Computed values

harmonic transition-state theory on rev-vdW-DF2 predicts that the reaction Sc(Me-amd)3* → Sc(CH3NC(CH3)NCH2)(Me-amd)2* + H* on Al/Sc-terminated Al3Sc(111) precovered with 3.4 C2H5 per nm² (2.03 nm² cell, Me-amd: N,N'-dimethylacetamidinate) (remark: this method missed its lab check on clean surfaces' barriers; may be too fast, as any rise to the separated fragments isn't counted) has a log10 kf(200 °C) in s⁻¹ of 3.6, a log10 kf(300 °C) in s⁻¹ of 5.2, a log10 kf(400 °C) in s⁻¹ of 6.4 and a log10 of the unblocked reaction probability per gas-surface encounter at 300 °C (no blocking by the layer) of -6.4.
rev-vdW-DF2 gives inward diffusion of P at the Si-terminated C54-TiSi2(111) surface (axes a < b < c, 1.5 P atoms/nm², from its most stable site on the surface to that up to 2.15 Å deep) (remark: not checked against measurements; the clean surface is partly reconstructed; the saddle leads to a state with a displaced host atom) an overall activation barrier Ea (not ZPE-corrected) of 2.81 eV and a zero-point vibrational energy (ZPVE) correction to the barrier height of 0 eV.
r2SCAN gives an O atom (bonded to 2 Ga and 1 Zn; 2.96 Å from the defect) at an O vacancy (charge 0; the missing O was bonded to 2 Ga and 1 Zn; nearest metals Ga at 1.6 Å, Zn at 1.7 Å, Ga at 2.8 Å, Zn at 3.0 Å and Ga at 3.2 Å) in amorphous Ga-Zn-O with Ga:Zn = 1:1 (remark: not checked against measurements; a learned potential made the glass; with the core hole its sign may differ) an initial-state O 1s core-level shift (CLS) from the mean O binding energy in the defect-free film of -0.18 eV and a change in the atom's initial-state O 1s binding energy on introducing the defect of -0.05 eV.
HSE06 predicts that a H–Al defect pair (H_i–Al_Si) in zircon (ZrSiO4) (charge +1, spin 1/2, about C1 symmetry, nucleus: Zr with 8 O at 2.06 to 2.32 Å, 2.23 Å from the atom with the most spin) has a ⁹¹Zr nuclear quadrupole coupling constant (NQCC) of -18.4 MHz, an EFG asymmetry parameter η of 0.64, a N↑ − N↓ in the atom's Voronoi cell of -0.010 electrons, a site-projected net spin of s character (PAW sphere) of -0.002 electrons, a local p-channel spin population (PAW-sphere projection) of -0.001 electrons and an integrated d spin density inside the atomic PAW sphere of -0.008 electrons.